Calculated properties

According to GGA-PBEsol, KHSO3 in P-1 (fixed KHSeO3 cell) (remark: doubtful) has a hole mass (harmonic mean over directions) of 3.995 m_e.
At the GGA-PBEsol level, Mn2RuPd6 in Fmmm (remark: doubtful) shows a density of states within about 0.2 eV of the Fermi level of 1.050 states/eV per atom, a spin polarisation near the Fermi level of 39.35 % and a largest spin moment on one atom of 3.447 μB.
At the GGA-PBEsol level, LuSiNO2 in Imma (on the lattice of LuTiNO2) shows an onset of strong absorption (10 per μm) of 3.491 eV, a reflectance at 589 nm of 20.16 %, a refractive index at 589 nm of 2.630, an extinction coefficient at 589 nm of 0.022, a refractive index at 193 nm of 2.670 and an extinction coefficient at 193 nm of 1.355.
At the GGA-PBEsol level, V4Cu5O12 in C2/c shows a density of states within about 0.4 eV of the Fermi level of 0.533 states/eV per atom, a spin polarisation near the Fermi level of 39.49 % and a largest spin moment on one atom of 0.453 μB.
According to PBEsol+DMFT, ZrCrAl6 in P4/mmm has a calculated band gap of 0.00 eV.
According to OFR2, Nb2Pt7 in C2/m (remark: doubtful: it includes the strain energy of another functional's geometry) has a formation energy of -0.34 eV per atom.
Experiment gives Ta2O5 (phase not stated) at ambient pressure a refractive index of 2.27 (at 488 nm). According to TPSSh, Ta2O5 (tantalum pentoxide) in C2/m (under 12 GPa pressure) has an onset of strong absorption (10 per μm) of 4.269 eV, a reflectance at 589 nm of 14.79 %, a refractive index at 589 nm of 2.250, an extinction coefficient at 589 nm of 0.000, a refractive index at 193 nm of 2.183 and an extinction coefficient at 193 nm of 1.155.
According to r²SCAN, Hf4BN3 in Pm-3m has a Poisson's ratio (Hill average) of 0.213, a longitudinal speed of sound in a polycrystal of 6.160 km/s, a transverse speed of sound in a polycrystal of 3.721 km/s and an elastic Debye temperature of 534.7 K.
At the HSE level, Ba2NiGe2O7 in P-421m shows a magnetic moment of 0.17 μB per atom.
At the GGA-PBEsol level, GaInO3 in R3m (remark: without LO-TO splitting) shows a highest zone-center phonon of 633 cm⁻¹.
At the MS0 level, Ru5Pt2Si2Ge2 in P3m1 (under 5 GPa pressure) shows a density of states within about 0.4 eV of the Fermi level of 0.643 states/eV per atom.
At the PET-MAD-S 1.6 (machine-learned potential) level, wurtzite beryllium oxide in P63mc shows an energy relative to the P42/mnm structure of -9.08 meV/atom.